{"compound": "H_i in amorphous InGaZnO4 with a low mass density of 4.75 g/cm³", "system": "averaged over the O sites of 1 Ga + 2 Zn type", "method": "DFT-r2SCAN", "remark": "a learned potential made the glass; not checked against measurements", "relative site energy versus the average O site (q = +1) [eV]": -0.17}